Calculated properties

compound & space group & case & functional & D(E) averaged from about 0.4 eV below to about 0.4 eV above E$_F$ [states/eV per atom] \\
\hline
rhombohedral In$_2$Ga$_2$PSb$_3$ & R-3m & neutral vacant indium site (VIn), calculated in a cell of 32 atoms & DFT (LDA) & 0.521 \\
monoclinic Hf$_4$Zr$_3$N$_8$ & C2/m & zirconium-site scandium (ScZr) (site 2 of 2), 1/6 substitution & r2SCAN+D3(BJ) & 0.191 \\
NbPtS2Se2 & Cm & - & HSE06+D3(BJ) & 0.372 \\
Hf3Ni4As4 & P1 & Sn substituting for As (site 1 of 4), 1 in 12 & DFT-r2SCAN & 0.344 \\